DFT results

| Compound | Symmetry | System | Method | Remark | Result |
|---|---|---|---|---|---|
| SiClI2* on Si-terminated C54-TiSi2(111) | - | - | RPBE//rev-vdW-DF2 | the same calculation in rev-vdW-DF2 missed its lab check | formation energy referenced to gas-phase HCl, SiH4, HI and H2 -2.09 eV |
| clean molybdenum (110) surface | - | reaction Mo(CO)6 → Mo(CO)5* + CO* at a full inhibitor layer of isopropanol (bound by iPrOH → C3H7O* + ½ H2; 3.9 per nm²), less one molecule per cell,, supercell area 1.54 nm², p_gas = 10 Pa | transition-state theory on rev-vdW-DF2//r2SCAN+rVV10 | not checked against measurements; from a constrained structure, not a true saddle; the inhibitors move aside, over an unknown barrier; with estimated vibrations | log10 of the back-reaction rate constant in s⁻¹ at 250 °C 11.4; decadic logarithm of the reaction probability per incident molecule at 250 °C 0.0 |
| diamond cubic Si | Fd-3m | B interstitial defect, +1 charge state, 1 × 10²⁰ defects per cm³, excluding phonon scattering by free carriers | HSE06 (partly with r2SCAN force constants) + T-matrix and Boltzmann transport | the same calculation in r2SCAN missed its lab check on dopants that give free carriers; from a small supercell, whose images affect the defect strongly | loss of lattice thermal conductivity (LTC) at 300 K 31 %; 300 K thermal resistivity rise due to defects 2.6 m K/kW |
| clean Ge(001)-2×1 | - | reaction AsH3(g) → AsH2* + H* (dissociative adsorption; AsH2 goes to the Ga atom and H to the Ge atom) at the two atoms of one dimer (bare Ge and bare Ga), 2.56 nm² cell | r2SCAN+rVV10 | this method missed its lab check on barriers; a higher saddle may lie on the way; the adsorbed state is at another site | energy barrier measured from the adsorbed state 0.79 eV |
| an adlayer of NH3 on Si-terminated NbSi2(10-12) | - | 1.53 nm² cell | rev-vdW-DF2 | the surface itself rearranges; at best metastable in rev-vdW-DF2 | Φ(θ = 4.6 nm⁻²) 2.49 eV; average Bader charge per adsorbate at a coverage of 4.6 nm⁻² -0.05 e |
| HfO2 in the tetragonal P42/nmc phase | - | coherent with the (001) plane of the polar phase at +1% biaxial strain, in its own most stable orientation | HSE06 on r2SCAN+rVV10 geometries | not checked against measurements | highest occupied level relative to that of the polar Pca2_1 film, aligned at the anions -0.14 eV; conduction-band offset relative to the polar Pca21 film (anion-aligned) 0.10 eV |
| polar o-Hf0.5Zr0.5O2 with 12.5% of the cations replaced by Ti | - | Hf14Zr14Ti4O64 SQS (one configuration), (001) film, in-plane strain +2% biaxial, single domain, long axis labelled 1, polarization axis labelled 3 with its sense taken from the fluorite parent | DFT (LDA) | not checked against measurements | C44 79 GPa; C55 61 GPa; C66 103 GPa |
| low-density amorphous InGaZnO4 (5.53 g/cm³) | - | Ga atom (bonded to 4 O; 3.00 Å from the defect) at interstitial H (charge -1; as a hydroxyl; nearest metals Zn at 2.5 Å, Ga at 2.6 Å, In at 2.7 Å, Zn at 2.8 Å and Ga at 3.0 Å) | DFT-r2SCAN | such values missed their lab check; a learned potential made the glass; the structure isn't a minimum in HSE06; metals trap two of the electrons, and in HSE06 such forms are almost never as stable as charge +1; includes a lasting rearrangement of the glass | ⁷¹Ga quadrupolar coupling constant C_Q 16.5 MHz; ηQ 0.30 |
| zinc-blende AlAs | F-43m | interstitial O, neutral, 1e20 defects/cm³ | PBEsol (partly with r2SCAN force constants) + T-matrix and Boltzmann transport | the same calculation in r2SCAN missed its lab check; from a small supercell, whose images affect the defect strongly; rough, as an atom is too loosely held to be harmonic | phonon thermal conductivity at 300 K including only the defect's force-constant perturbation and not its mass 40.2 W m-1 K-1 |
| SiOCH model surface of methylated a-SiO2 (2.8 Si-CH3/nm², 1.4 OH/nm²) | - | (3-aminopropyl)triethoxysilane adsorbed, in-plane cell area 1.45 nm² | ωB97M-V//r2SCAN+rVV10 | not checked against measurements; one patch of a glass that a learned potential made; the slab may have a lower form | non-dissociative adsorption energy (negative if bound) -1.49 eV |
| polar orthorhombic (Pca21) Hf0.5Zr0.5O2 with Cr on 18.8% of the cation sites and compensating vacancies on 4.69% of the O sites | - | stress-free, one Hf13Zr13Cr6O61 SQS, monodomain, 1 = long axis, 3 = polarization direction with fluorite as the nonpolar reference | DFT-r2SCAN | not checked against measurements | C44 77 GPa; C55 38 GPa; C66 72 GPa |
| one magnesium atom incorporated on the nickel sublattice of NiSi at 4.0 Å below the Ni/Si-terminated (111) face | - | axis convention b < a < c | rev-vdW-DF2 | - | z(Mg) − z(top atoms of clean surface) -3.82 Å; displacement Δr of Mg from its nominal lattice site 0.22 Å; nearest-neighbor Mg–Si distance 2.47 Å; nearest-neighbor Mg–Ni distance 2.62 Å; Mg Bader charge 1.49 e; Δr_max (host atoms) 0.30 Å |